{"formula": "SrScAgSeTe2 (010) surface", "sg": "Cmcm", "case": "14.1 Å film", "xc": "DFT-HSE06", "ionisation energy [eV]": 3.50}
{"formula": "HfZrTa2Si2", "sg": "I4mm", "case": "(100) surface, 5.7 Å film", "xc": "r²SCAN+SOC", "remark": "doubtful: it includes the strain energy of another functional's geometry", "specific surface energy [J/m2]": 2.58}
{"formula": "ordered Sn0.125Ge0.25Si0.625", "sg": "P-42m", "case": "point defect Ge_Si^0 (next to 4 Si), 32-atom cell", "xc": "DFT-PBEsol", "calculated E_gap (HOMO-LUMO) [eV]": 0.066}
{"formula": "Cu7In6 (10-11) surface", "sg": "R-3m", "case": "4.4 Å film", "xc": "DFT-HSE06", "calculated E_gap [eV]": 0.00}